Computed values

Calculations on orthorhombic ZnMn2SiS5 [C222, orthorhombic] with r2SCAN+rVV10 yield a calculated electronic band gap of 2.36 eV.
With hybrid DFT (HSE06), we obtain for Mg2Cd3Ge5P10 [I-4] a calculated electronic band gap of 2.10 eV.
Calculations on ScF3 [P6322] with hybrid DFT (HSE06) yield a calculated electronic band gap of 9.08 eV.
With DFT (r2SCAN), we obtain for monoclinic PtAu2MoO6 [P21/m, monoclinic] (NM calculation) a calculated electronic band gap of 0.68 eV.
Calculations on Ta2NbO8 [P-1] with hybrid DFT (HSE06) yield a calculated electronic band gap of 3.82 eV.
Calculations on rhombohedral CdAlSbTe [R3m, rhombohedral] with hybrid DFT (HSE06) yield a calculated electronic band gap of 1.78 eV.
Calculations on orthorhombic Sr3Au2O4 [Pmmn, orthorhombic] with DFT (r2SCAN) yield a calculated electronic band gap of 0.92 eV.
Calculations on cubic Ni3Pd4Ga [Im-3m, cubic] with DFT-PBEsol yield a calculated electronic band gap of 0.00 eV.
Calculations on Zr3W2O10 [P21/c] with hybrid DFT (HSE06) yield a calculated electronic band gap of 0.31 eV.
Calculations on hexagonal Y3B2 [P-6m2, hexagonal] with DFT (r2SCAN) yield a calculated electronic band gap of 0.00 eV.
Calculations on trigonal Ge2TaSe4 [P3m1, trigonal] with r2SCAN+rVV10 yield a calculated electronic band gap of 0.00 eV.
With DFT (r2SCAN), we obtain for orthorhombic Mg2GeO4 [Imma, orthorhombic] (NM calculation) a calculated electronic band gap of 3.80 eV. In the lab, Mg2GeO4 (spinel, Fd-3m) shows an optical gap of 5.1 eV (film, spectroscopic ellipsometry).
With hybrid DFT (HSE06), we obtain for LiBC [F-43m] a calculated electronic band gap of 2.68 eV.
With HSEsol, we obtain for orthorhombic InI [Cmcm, orthorhombic] a calculated electronic band gap of 1.39 eV.
Calculations on Sc6Ni8Rh8Si7 [Fm-3m] with DFT (r2SCAN) yield a calculated electronic band gap of 0.00 eV.
With hybrid DFT (HSE06), we obtain for monoclinic Na8CaIn6TiS16 [P2/m, monoclinic] a calculated electronic band gap of 1.76 eV.
Calculations on orthorhombic ZnNbF6 [Pnma, orthorhombic] with r2SCAN+rVV10 yield a calculated electronic band gap of 1.37 eV.
Calculations on monoclinic Cs3Cd2VS6 [C2/c, monoclinic] (start: HSE06) with GW (G0W0 from HSE06) yield a calculated electronic band gap of 2.70 eV.
Calculations on monoclinic GeNbO4 [Pc, monoclinic] with DFT (r2SCAN) yield a calculated electronic band gap of 1.91 eV.
With DFT (r2SCAN), we obtain for orthorhombic Mn3FeBe2B4 [Amm2, orthorhombic] a calculated electronic band gap of 0.00 eV.
With hybrid DFT (HSE06), we obtain for monoclinic Cu2FeF6 [C2/c, monoclinic] a calculated electronic band gap of 2.10 eV.
With r2SCAN+U, we obtain for La16Ti11ReO48 [R-3] a calculated electronic band gap of 1.27 eV.
With hybrid DFT (HSE06), we obtain for triclinic La2LuB3N6 [P-1, triclinic] a calculated electronic band gap of 3.35 eV.
Calculations on tetragonal WAlSi2 [P42/mnm, tetragonal] with DFT (r2SCAN) yield a calculated electronic band gap of 0.00 eV.